Calculations on an N dangling bond (backed by two Si) near the interface of Si3N4 on the polar faces of Al0.25Ga0.75N (2.7 Å into the amorphous Si3N4 from interface 1, the metal face, (0001), of Al0.25Ga0.75N against Si3N4, total charge +1, reaction: among the atoms of N-H + H on an anion, a step that breaks Al-H, N-H and N-H and forms H-H and N-H) with r2SCAN (remark: one path at one site in one model; not checked against measurements) yield an energy of the initial configuration referenced to the lone neutral dangling bond, a free H2 molecule and a hole at the Al0.25Ga0.75N VBM of -3.50 eV and an energy of the reaction end point, taking the isolated charge-neutral dangling bond plus H2(g) plus a hole at the Al0.25Ga0.75N VBM as zero of -3.42 eV.